Simulation summary

gas-phase reaction Mg(acac)2(PMe3) → Mg(acac)2 + PMe3, acac: acetylacetonato
functional: PBE0-D3(BJ)
Mg-L bond length in the reactant (L = leaving ligand, bound through P): 2.681 Å
total WMBO to the leaving ligand: 0.16
relaxed force constant of the cleaved bond, before cleavage: 41 N/m
total Bader charge of the departing ligand in the reactant complex: 0.05 e
electronic dissociation energy to frozen fragments: 85 kJ/mol